DFT results

[DD-RSH-CAM] δ-GeS2 in I41/acd, As on Ge's site: E(0/1+) - E_VBM = 2.38 eV, donor ionization energy (0/1+) = 1.74 eV, acceptor ionization energy (1−/0) = 2.63 eV, E_CBM - E(1−/0) = 1.48 eV
[r2SCAN] Ca3HfZr2N6 in C2/m, self-trapped hole polaron (remark: no self-trapped carrier was found): self-trapping energy = 0.00 eV